Simulation summary

amorphous InGaZnO4 cooled from the melt at 270 K/ps, Zn atom (bonded to 4 O; 3.94 Å from the defect) at an O vacancy with one H 2.3 Å away (charge -1; as H on metal; the missing O was bonded to 2 In and 2 Zn; the metals nearest to the vacant site are Zn at 1.6 Å, In at 1.8 Å, Zn at 1.9 Å, In at 2.3 Å and Ga at 3.4 Å) by r²SCAN (remark: such values missed their lab check; a learned potential made the glass; it may ionize in a larger cell; metals trap two of the electrons, and in HSE06 such forms are almost never as stable as charge +1; the sign means little, as η is near 1) => quadrupole coupling C_Q of ⁶⁷Zn -9.6 MHz, field-gradient asymmetry η 0.97
inward diffusion of H at the Mo(100) surface, the most weakly bound atom of an adsorbed layer of 15.1 H atoms/nm² (12 per cell), with the others left on the surface, from its most stable site on the surface to that up to 2.15 Å deep by rev-vdW-DF2 (remark: not checked against measurements) => overall barrier (without zero-point energy) 1.15 eV, zero-point correction to the barrier 0.04 eV, rate prefactor (300 °C) 8.2e+12 s⁻¹
Ru (space group P63/mmc), cleavage through a sheet of Zr on Ru sites in the (0001) plane, 3.95 Zr per nm² or 1 per 4 primitive cells of the plane, neutral cell, cut between atomic planes 2.13 Å apart by r²SCAN => rigid separation energy (at a rigid opening of 0.25 Å) 0.406 J/m², rigid separation energy (at a rigid opening of 0.45 Å) 1.043 J/m², rigid separation energy (at a rigid opening of 0.57 Å) 1.462 J/m², rigid separation energy (at a rigid opening of 0.65 Å) 1.744 J/m², rigid separation energy (at a rigid opening of 0.9 Å) 2.584 J/m², rigid separation energy (at a rigid opening of 1.4 Å) 3.895 J/m²
monoclinic HfO2 (space group P21/c), La on Hf's site next to Zr on Hf's site, net spin 1 μB at charge 0 and 0 μB at charge -1 by HISS + one-dimensional multiphonon theory with HSE06 coupling (remark: the host also self-traps holes; near or past the s-wave limit, so it only shows fast capture; such values missed their lab check badly, and real capture can be far faster) => direct multiphonon capture cross-section at 300 K (hole capture at charge -1) 1.3e-13 cm²
hydrogen interstitial (H_i) in amorphous In-Ga oxide with In:Ga = 1:5, EF at CBM, ½H2 as reference state, 180-atom structure no. 1 by HSE (remark: a learned potential made the glass; not checked against measurements; includes a lasting rearrangement of the glass) => formation energy at the most stable site (charge -1, as a hydroxyl beside two trapped electrons) 0.36 eV
GaP, point defect Sn(P), total magnetic moment 2 μB for q = +1 and 1 μB for q = 0 by r²SCAN (remark: the spin is unsure; from an extrapolated curve; such values missed their lab check) => relaxation energy (charge +1, from the geometry of charge 0) 0.12 eV, Huang Rhys factor (charge +1, from the geometry of charge 0) 5.8
Al(CH2CHCH2)I2 adspecies on the Al termination of Ni2Al3(10-11) by RPBE//rev-vdW-DF2 (remark: the same calculation in rev-vdW-DF2 missed its lab check on binding energies) => harmonic free energy of adsorption at 10 Pa (200 °C) -0.46 eV, harmonic free energy of adsorption at 10 Pa (300 °C) -0.14 eV, harmonic free energy of adsorption at 10 Pa (400 °C) 0.17 eV
individual Bi atom on the (0001) surface of Zr by transition-state theory on PBEsol (remark: the same calculation in r2SCAN+rVV10 missed its lab check on barriers; only a scale, as the barrier is under 3 kT) => rate per path of hopping in the easiest direction (100 °C) 1.2e+11 s⁻¹, rate per path of hopping in the easiest direction (250 °C) 2.4e+11 s⁻¹, rate per path of hopping in the easiest direction (400 °C) 3.6e+11 s⁻¹
amorphous multicomponent oxide with In, Ga and Zn cations in a mole ratio of 1:3:6, Zn atom (bonded to 3 O and 1 H; to 4 O without the defect; 1.72 Å from the defect) at an O vacancy holding one H (charge +1; as H on metal; the missing O was bonded to 1 Ga and 2 Zn; nearest metals Zn at 1.8 Å, Ga at 1.8 Å, Ga at 2.8 Å, Zn at 2.9 Å and Zn at 3.4 Å) by r²SCAN (remark: not checked against measurements; a learned potential made the glass; without the cell's charged background, about 0.2 eV higher per unit of positive charge; with the core hole its sign may differ) => initial-state Zn 1s binding-energy shift (relative to its element's mean in the defect-free film) 0.56 eV, initial-state Zn 1s binding-energy shift (relative to the same atom without the defect) 0.82 eV
alpha-Sb2Te3, point defect Bi(Sb), each chemical potential set to the energy per atom of the pure element by rev-vdW-DF2 with HSE06 band edges (remark: an unsure finite-size correction; not checked against measurements) => formation energy with Fermi level in mid gap -0.24 eV, most stable charge with Fermi level in mid gap 0.00 e
reaction Al(C2H5)2(hfac)* → Al(C2H5)2* + hfac* on Al/Cu-terminated θ-CuAl2(101), hfac: hexafluoroacetylacetonate by harmonic transition-state theory on r2SCAN+rVV10//rev-vdW-DF2 (remark: the same calculation in rev-vdW-DF2 missed its lab check on barriers; the path may rise further; only an estimate, as no saddle converged) => log10 of the forward rate constant in s⁻¹ (200 °C) 2.9, log10 of the forward rate constant in s⁻¹ (300 °C) 4.7, log10 of the forward rate constant in s⁻¹ (400 °C) 6.0, log10 of the reaction probability per collision from the gas (300 °C) 0.0
initially bare Ag(111), after adsorbing 13.9 S per nm², 0.86 nm² cell by RPBE//r2SCAN+rVV10 (remark: a rebuilt layer, which a real surface needn't reach; r2SCAN+rVV10 missed its lab check on level shifts) => work function 5.06 eV, change in work function from the unmodified surface 0.80 eV
gaseous SbH2(NEtMe), name: (ethylmethylamido)dihydridoantimony by binary-encounter-Bethe (BEB) theory on Hartree-Fock orbitals with an ωB97M-V threshold (remark: this method missed its lab check) => peak total electron-impact ionization cross section 15.8 Å²
transport of a substitutional Zn atom with an accompanying vacancy on the Ni sublattice along the Σ3 (111)[1-10] symmetric tilt grain boundary of CsCl-prototype NiAl by RPBE (remark: not checked against measurements) => segregation energy from the same defect in bulk NiAl (negative if bound) -0.65 eV
the aqueous equilibrium [Cr(H2O)6]³⁺ + C2H7NO ⇌ [Cr(C2H8NO)(OH)(H2O)4]³⁺ + H2O, ligand, in any protonation state: ethanolamine by ωB97M-V/C-PCM//B3LYP-D4 with no outer waters (remark: the same calculation in ωB97M-V/SMD missed its lab check) => log10 of the binding constant at 25 °C 15.6
tungstenite (WS2) (space group P63/mmc), V(W)–H(i) center, 2H polytype, at the measured lattice, charge -2, Cs symmetry, local vibrational mode: the highest of 3, mainly a stretch of S-H by GGA-PBEsol => harmonic wavenumber 2396 cm-1
AlN, Ge(Al)–Zn(Al) center, charge-state-specific ground-state geometry by DD-r2SCAN (remark: not checked against measurements) => relaxation volume (charge +1, Fermi level at the valence band top) 4.6 Å³, relaxation volume (charge +1, Fermi level at the conduction band bottom) 11.6 Å³, slope of the formation energy with tensile biaxial strain in the (001) plane (charge +1, Fermi level at the valence band top) -27 meV/%, slope of the formation energy with tensile strain under uniaxial stress along [100] (charge +1, Fermi level at the valence band top, minimum over orientations) -12 meV/%, slope of the formation energy with tensile strain under uniaxial stress along [100] (charge +1, Fermi level at the valence band top, maximum over orientations) -8 meV/%
NiSi2(111) surface reaction SiCl4* → SiCl3* + Cl* (Si-terminated slab, 13.0 at./nm² of preadsorbed Si), cell cross-section 1.15 nm^2 by optB88-vdW//rev-vdW-DF2 (remark: the same calculation in rev-vdW-DF2 missed its lab check on clean surfaces' barriers; the surface itself rearranges; the saddle is mainly another motion than the bond's breaking) => reverse activation barrier from the separately adsorbed products 1.71 eV
conversion of adsorbed TiCl4 and adsorbed hydrogen into adsorbed TiCl3 and adsorbed HCl on Si/Ti-terminated Ti5Si3(0001) by harmonic transition-state theory on r2SCAN+rVV10//rev-vdW-DF2 (remark: the same calculation in rev-vdW-DF2 missed its lab check on barriers; run without spin, with rev-vdW-DF2's change with spin added; the program warned about an electronic state; a much lower path may exist; the path's real top is probably higher; only an estimate, as no saddle converged) => log10 of the forward rate constant in s⁻¹ (200 °C, per site at unit coverages) -15.1, log10 of the forward rate constant in s⁻¹ (300 °C, per site at unit coverages) -10.0, log10 of the forward rate constant in s⁻¹ (400 °C, per site at unit coverages) -6.4, log10 of the backward rate constant in s⁻¹ (300 °C, per site at unit coverages) 1.9
decomposition of adsorbed MoCl5 to adsorbed MoCl4 and adsorbed Cl on silicon-terminated tetragonal MoSi2(112) with 6.5 preadsorbed chlorine atoms per square nanometer, cell cross-section 1.24 nm^2 by harmonic transition-state theory on optB88-vdW//rev-vdW-DF2 (remark: the same calculation in rev-vdW-DF2 missed its lab check on clean surfaces' barriers; the surface itself rearranges; the layer rearranges into a higher form than its reference, and a lower one may exist; an adsorbed state may be short-lived; the barrier may be far too high, as the path may not begin at the reactant's lowest pose; the saddle has no imaginary mode on a rigid slab; may include a further rebuilding of the surface; the saddle is mainly another motion than the bond's breaking; may be too fast, as any rise to the separated fragments isn't counted; further bonds break past the saddle) => log10 of the forward rate constant in s⁻¹ (200 °C) -9.7, log10 of the forward rate constant in s⁻¹ (300 °C) -6.3, log10 of the forward rate constant in s⁻¹ (400 °C) -3.9
O vacancy with 2 added F atoms near the amorphous SiO2/amorphous InGaZnO4 interface, 0.3 angstroms inside the SiO2 (amorphous) from interface 1 by HSE (remark: one site in one model; its depth differs with its charge; not checked against measurements) => binding energy (positive if bound) relative to 2 free F atoms (charge 0 before and after) 9.60 eV
Ta solute at the Σ7(321)[-111] STGB of fcc Ir, lowest-energy site, one solute atom per 0.83 nm² by r²SCAN => shortest Ta-Ir distance from the solute 2.65 Å, Bader charge of the Ta solute 1.78 e, Voronoi volume of the Ta solute 15.4 Å³
an In vacancy with added H near the interface of amorphous HfO2 on amorphous In2O3, 0.8 Å into the amorphous In2O3 from interface 1 by r²SCAN (remark: one site in one model; a metastable level in HSE06; the glass itself may hold the carrier; involves a charge at which the stack's own anions bond to each other; the same calculation in HSE06 missed its lab check) => transition level above valence band of amorphous In2O3 (+2/+1) 0.51 eV
In-Ga-O in the amorphous phase (In:Ga at. ratio 1:1), O atom (bonded to 2 In and 1 Ga; 3.54 Å from the defect) at an O vacancy holding two H (charge +2; as one H on metal and a hydroxyl; the missing O was bonded to 3 In and 1 Ga; nearest metals In at 2.0 Å, In at 2.2 Å, Ga at 2.4 Å, In at 2.8 Å and In at 3.8 Å) by LAK on r2SCAN geometries (remark: such values missed their lab check; a learned potential made the glass; the sign means little, as η is near 1) => quadrupole coupling C_Q of ¹⁷O -3.82 MHz
the aqueous cleavage of the In-P bond of In(OH)2(H2O)-PH2 (a cluster model of InP) by acid hydrolysis with H3O⁺, 3 further explicit waters, etchant at 1 mol/L, hydrolysis by r2SCAN-D4/SMD//B3LYP-D4 (remark: this method missed its lab check; includes the metal's uptake of water; the metal may hold too few waters) => Gibbs energy of the first transition state relative to the separated reactants (3 H transfers, 25 °C) 32.6 kJ/mol, Gibbs energy of the intermediate relative to the separated reactants (with the bond whole and no new group other than water on the metal, 25 °C) -17.0 kJ/mol, Gibbs energy of the product complex relative to the separated reactants (25 °C) -14.7 kJ/mol
In-Zn-O in the amorphous phase (In:Zn at. ratio 1:1), O atom (bonded to 3 In and 1 Zn; 2.70 Å from the defect) at an O vacancy holding two H (charge 0; as two H on metals; the missing O was bonded to 3 In and 1 Zn; nearest metals Zn at 1.9 Å, In at 2.1 Å, In at 2.2 Å, In at 2.8 Å and In at 3.0 Å) by r²SCAN (remark: not checked against measurements; a learned potential made the glass; with the core hole its sign may differ) => initial-state O 1s binding-energy shift (relative to its element's mean in the defect-free film) 0.36 eV, initial-state O 1s binding-energy shift (relative to the same atom without the defect) 0.03 eV
Ga-Zn-O in the amorphous phase (Ga:Zn at. ratio 5:1), O atom (neighbours Ga at 1.89 Å (which has 4 O), Ga at 1.90 Å (4 O), Ga at 2.02 Å (5 O), Ga at 2.05 Å (5 O); 3.69 Å from the defect) at an O vacancy (charge +2; the missing O was bonded to 3 Ga; nearest metals Ga at 1.8 Å, Ga at 1.9 Å, Ga at 2.6 Å, Ga at 3.2 Å and Ga at 3.3 Å), 1 eV broadening, energies calibrated against the measured ZnO peak by LAK with a full core hole on r2SCAN geometries (remark: such values missed their lab check; a learned potential made the glass; includes a lasting rearrangement of the glass) => onset of the O K-edge absorption (where the cross-section reaches 0.25 Mb) 533.53 eV, centroid of the O K-edge absorption (over 528 to 548 eV) 538.93 eV, peak energy of the O K-edge absorption (1st of 3 peaks) 536.0 eV, peak energy of the O K-edge absorption (2nd of 3 peaks) 537.9 eV, peak energy of the O K-edge absorption (3rd of 3 peaks) 540.3 eV
GaN, Sn(Ga)–V(N) center, charge +1, spin 1/2, about C1 symmetry, nucleus: Ga with 4 N at 1.93 to 1.95 Å, 3.13 Å from the atom with the most spin by r2SCAN on HSE06 geometries => quadrupole coupling eQVzz/h of ⁶⁹Ga -4.70 MHz, net spin on the atom (in its Voronoi cell) 0.007 electrons
amorphous Ga-Zn oxide (Ga:Zn = 1:2), Zn atom (bonded to 4 O at 1.93 to 2.09 Å), defect-free, quenched sample 4 by r2SCAN with semicore states (remark: such values missed their lab check; a learned potential made the glass) => quadrupole coupling C_Q of ⁶⁷Zn 37.7 MHz
heavily doped InAs (F-43m) with 1.56% substitution of In by Pb ([Pb] = 2.8×10²⁰ cm⁻³), neutral dopants in a periodic supercell, lattice constants fixed at the undoped r2SCAN+rVV10 values, without SOC by TASK on r2SCAN geometries (remark: not checked against measurements; dopant states pin the Fermi level, so the carrier count is an estimate) => Fermi level above the conduction band edge (undoped host with as many electrons in rigid bands) 0.484 eV, density of states at the Fermi level (undoped host with as many electrons in rigid bands) 1.4e+20 per eV per cm³
a free-standing (112) film of 8 cation layers cut from tetragonal (P42/nmc) ZrO2, indexed on a 3.6 × 3.6 × 5.2 Å cell, bare by one-shot HSE06 on r2SCAN+rVV10 orbitals and geometries (remark: not checked against measurements; it may have no barrier to the lower form; only metastable; the k-mesh can miss a band edge) => ionisation energy (mean of both faces) 7.11 eV, electron affinity (mean of both faces) 1.92 eV
vacancy-compensated N-doped ZrO2 (monoclinic, P21/c) with 3.12% N on anion sites and 1.56% vacancies on O sites, epitaxially matched to polar-phase (111) at -2% in-plane biaxial strain, oriented to minimize its own energy, Zr32O61N2 cell by r2SCAN+rVV10 (remark: not checked against measurements; the monoclinic phase is strongly distorted) => energy relative to the polar Pca21 film 8.4 meV per formula unit